Simulation summary

Compound; Symmetry; System; Method; Result
NiAs-type MgSe; -; -; r2SCAN meta-GGA; highest polar longitudinal optical phonon frequency 321 cm-1
Cs2Hg3I8·H2O; Cm, No. 8; -; r2SCAN+rVV10 and r2SCAN; "max. longitudinal piezo coefficient e 0.13 C m⁻²; maximum longitudinal piezoelectric coefficient d_33* 8.7 pC/N; maximum piezoelectric strain constant in shear 20.2 pC/N; hydrostatic piezoelectric strain coefficient (magnitude) 3.5 pC/N; maximum longitudinal g coefficient 125 mV m/N; highest electromechanical coupling constant K² (thickness mode) 1.3 %"
hexagonal RbZnF3; -; free carriers (electrons); HSE06 with spin–orbit coupling; "thermoelectric power (TEP) at 600 K with doping of 1e+18 per cubic centimetre -482 μV/K; thermoelectric power (TEP) at 600 K with doping of 1e+19 per cubic centimetre -287 μV/K; thermoelectric power (TEP) at 600 K with doping of 1e+20 per cubic centimetre -120 μV/K"
pseudocubic Si3P4; P-43m, No. 215; at a temperature of 300 K; r2SCAN meta-GGA; "frequency ω at which the normalized cumulative κ_L reaches 50% 102 cm-1; frequency ω at which the normalized cumulative κ_L reaches 90% 202 cm-1"
Ni2FeSe4; C2/m; -; r2SCAN meta-GGA; "average self-force constant of Ni 120 N/m; average self-force constant of Fe 62 N/m; average self-force constant of Se 107 N/m"
YCuS2; Pnma, No. 62; -; r2SCAN meta-GGA; "wavenumber ν̃ of the most intense IR line 203 cm-1; integrated molar absorption coefficient of the strongest IR band 502 km/mol; total infrared intensity 1679 km/mol; highest polar longitudinal optical phonon frequency 374 cm-1"
LiSrP; P63/mmc, No. 194; -; r2SCAN meta-GGA; total (electronic + ionic) dielectric constant 19.7
HgBeS2; I-42d, No. 122; -; r2SCAN meta-GGA; "wavenumber ν̃ of the most intense IR line 517 cm-1; integrated molar absorption coefficient of the strongest IR band 1084 km/mol; total infrared intensity 2070 km/mol; highest polar longitudinal optical phonon frequency 567 cm-1"